[r²SCAN] SrLaAgSeTe2 [Cmcm]: cell volume per atom = 31.0 Å3/atom
[mBEEF] orthorhombic Ga₂Al₃P₃Bi₂ [Imm2]: ΔHf = -0.28 eV atom⁻¹
[PET-MAD-S 1.6 (machine-learned potential)] hexagonal Y₃CdAl₃Ge₂ [P-62m]: cell volume per atom = 20.9 Å3/atom
[rVV10] rhombohedral Ge₃Te₄ [R-3m], on the lattice of Sn3Te4 (remark: without LO-TO splitting): highest phonon wavenumber at q = 0 (without LO–TO splitting) = 157 1/cm
[SevenNet-0 (machine-learned potential)] cubic TiRuCoGa [F-43m]: cell volume per atom = 13.5 Å3/atom
[r2SCAN0] orthorhombic In₂AlBAs₄ [Amm2]: cell volume per atom = 22.6 Å3/atom
[PET-MAD-S 1.6 (machine-learned potential)] rhombohedral RbNS₃ [R3m]: lowest zone-center optical phonon frequency (negative if imaginary) = 37.21 1/cm
[HSE06] Rh2O3(II)-type In₂O₃, +1.5% uniaxial strain along [010]: computed Eg^dir = 2.414 eV; vs experiment: unstrained In2O3 (cubic, Ia-3): band gap 2.8 eV